First-principles data

[r2SCAN meta-GGA] Sc4NiAg3 (space group P4/mmm): dip position in the reflection spectrum = 540 nm, reflectance at the dip = 34 %
[r2SCAN meta-GGA] La4Pd2Au5 (space group P2/m): unscreened Drude plasma energy = 3.37 eV, lowest of the three principal unscreened plasma energies = 3.14 eV, ħω of the lowest plasmon = 10.68 eV, localized surface plasmon resonance quality factor −ε_1/ε_2 at 633 nm = 0.25, α_s (opaque sample) = 44 %, visible light transmittance of a 10 nm film = 40 %
[r2SCAN meta-GGA] Nb4ZnGeC2 (space group P-6m2): average Bader charge of Nb = 1.33 e, average Bader charge of Zn = -0.65 e, average Bader charge of Ge = -0.91 e, average Bader charge of C = -1.88 e
[r2SCAN meta-GGA] La9InAl2 (space group P4/mmm): net magnetic moment μ = 0.10 μ_B/atom